Ba8Rh3Ag in R-3m, neutral Ag-on-Rh antisite, 24-atom cell, from the pure elements by r2SCAN -> defect formation energy 0.11 eV